monoclinic MoCrBi4 in C2, #5, +2% uniaxial deformation along [001]; PET-OMat-S (machine-learned potential); energy relative to the unstrained cell: 2.337 meV/atom; uniaxial stress, positive in tension: 1.450 GPa
tetragonal Ba2TiSnO6 in P4mm, #99, +3% uniaxial deformation along [110]; rigid-ion Morse (force field) (remark: doubtful); energy relative to the unstrained cell: 5.737 meV/atom; uniaxial stress, positive in tension: 4.414 GPa
Hf2ZrCr2N5 in R3m, +0.5% biaxial strain in the (0001) plane; MACE-MPA-0 (machine-learned potential); energy relative to the unstrained cell: 0.681 meV/atom; mean in-plane stress, positive in tension: 2.055 GPa
TaWS2Se2, two-dimensional structure, biaxial strain ε_∥ = +1%; SevenNet-0 (machine-learned potential); energy relative to the unstrained cell: 2.439 meV/atom; mean in-plane stress, positive in tension: 1.188 N/m
trigonal Cd6S5Te in P3m1, #156, (0001)-plane biaxial strain: -0.75%; Stillinger-Weber (force field); energy relative to the unstrained cell: 1.174 meV/atom; mean in-plane stress, positive in tension: -0.983 GPa
delafossite CuRhO2, applied [0001]–[1-100] shear of +2.25%; SevenNet-0 (machine-learned potential); energy relative to the unstrained cell: 0.371 meV/atom; shear stress: 0.433 GPa
trigonal ordered Sn0.25Si0.625Ge0.125 in P3m1, #156, +1% uniaxial deformation along [11-20]; GFN1-xTB (tight binding); energy relative to the unstrained cell: 0.502 meV/atom; uniaxial stress, positive in tension: 0.692 GPa
trigonal TaNb2WC2 in P3m1, #156, (0001)-plane biaxial strain: -1%; MACE-MPA-0 (machine-learned potential); energy relative to the unstrained cell: 4.269 meV/atom; mean in-plane stress, positive in tension: -5.142 GPa
GeSi3 in P2/m, +2.4% biaxial strain in the (001) plane; PBE; energy relative to the unstrained cell: 14.00 meV/atom; mean in-plane stress, positive in tension: 4.248 GPa
MnCuCd2 in P4/mmm, -1.2% biaxial strain in the (001) plane; MACE-MPA-0 (machine-learned potential); energy relative to the unstrained cell: 0.798 meV/atom; mean in-plane stress, positive in tension: -0.595 GPa
ordered Sn0.5Ge0.5O, two-dimensional structure, uniaxial ε = -1.2% along the shortest lattice translation; PBE; energy relative to the unstrained cell: 0.614 meV/atom; uniaxial stress, positive in tension: -0.359 N/m
GeSi9 in I-4m2, +1.6% uniaxial strain along [100], other dimensions held; SevenNet-l3i5 (machine-learned potential); energy relative to the unstrained cell: 2.552 meV/atom; uniaxial stress, positive in tension: 2.440 GPa
hexagonal HfRhGe in P-62m, #189, under biaxial strain of +3% in the (10-10) plane, other dimensions fixed; PET-OMat-S (machine-learned potential); energy relative to the unstrained cell: 32.52 meV/atom; mean in-plane stress, positive in tension: 9.694 GPa
monoclinic RuPtGeSi in P2_1, #4, (010)-plane biaxial strain: +3%; PET-OMat-S (machine-learned potential); energy relative to the unstrained cell: 14.39 meV/atom; mean in-plane stress, positive in tension: 4.823 GPa
tetragonal HfCoNiSi2 in I-4m2, #119, under biaxial strain of +1.5% in the (100) plane, other dimensions fixed; PET-OMat-S (machine-learned potential); energy relative to the unstrained cell: 7.506 meV/atom; mean in-plane stress, positive in tension: 5.770 GPa
cubic tungstic oxide, (001)-plane biaxial strain: +2.4%; PBEsol; energy relative to the unstrained cell: 30.49 meV/atom; mean in-plane stress, positive in tension: 14.26 GPa